Calculated properties

Ge4Se3S (P-1), F on Se's site, an ordered alloy, on the 2i site with 3 Ge neighbours at a mean 2.57 Å
functional: r2SCAN+rVV10 with HSE06 band edges
remark: this method missed its lab check
transition level ε(+/-) measured from the VBM: 0.84 eV
transition level ε(+/-) measured down from the CBM: 0.62 eV

ferroelectric lithium tantalate, substitutional In on the Ta site
functional: HSE06
remark: the host's gap is unsure
transition level ε(4+/3+) measured from the VBM: 0.61 eV
transition level ε(4+/3+) measured down from the CBM: 4.88 eV
transition level ε(3+/2+) measured from the VBM: 1.09 eV
transition level ε(3+/2+) measured down from the CBM: 4.39 eV
transition level ε(2+/2-) measured from the VBM: 1.27 eV
transition level ε(2+/2-) measured down from the CBM: 4.21 eV

Ru on W's site in free-standing monolayer 2H-WSe2
functional: rev-vdW-DF2
remark: such values missed their lab check
acceptor ionization energy (0/-): 1.57 eV
transition level ε(0/-) measured down from the CBM: 0.03 eV
vacuum-referenced (0/-1) charge transition level: -3.74 eV

tellurantimony (antimony telluride), P in an interstitial position
functional: HSE06 + a hydrogenic model with r2SCAN's band mass
remark: an unsure finite-size correction; a lower state may be missing; spin-orbit coupling matters here, and is left out; this method missed its lab check
acceptor ionization energy (0/-): 0.00 eV
transition level ε(0/-) measured down from the CBM: 0.43 eV

corundum-type gallium oxide, K in an interstitial position
functional: DD-RSH-CAM + a hydrogenic model with r2SCAN's band mass
remark: a lower state may be missing; the host's gap may be too wide; this method missed its lab check
transition level ε(+/0) measured from the VBM: 5.89 eV
donor ionization energy (+/0): 0.02 eV

monoclinic hafnium oxide (P2_1/c, #14), substitutional Ba on the Hf site, M_tot = 1 μ_B at q = +1, M_tot = 0 μ_B at q = 0
functional: HISS
remark: this method missed its lab check
transition level ε(+/0) measured from the VBM: 1.21 eV
donor ionization energy (+/0): 5.37 eV

tetragonal BaTiO3 (P4mm), Cu on Ti's site
functional: DD-RSH-CAM
remark: the perfect host is probably unstable at 0 K; less sure for a partly filled d or f shell; this method missed its lab check
transition level ε(-/2-) measured from the VBM: 1.06 eV
transition level ε(-/2-) measured down from the CBM: 3.29 eV

2H-molybdenum disulfide, substitutional Re on the Mo site
functional: HSE06
remark: spin-orbit coupling matters here, and is left out; less sure for a partly filled d or f shell
transition level ε(+/0) measured from the VBM: 0.93 eV
donor ionization energy (+/0): 0.52 eV